Simulation summary

We ran SevenNet-0 (machine-learned potential) on Ag₂CS₃ (space group Cmc2₁) and found that its formation energy is 0.12 eV per atom.

When TiV₄Si₃ (space group I4/mcm) is calculated with LDA (remark: doubtful: it includes the strain energy of another functional's geometry), the formation energy is -0.57 eV per atom.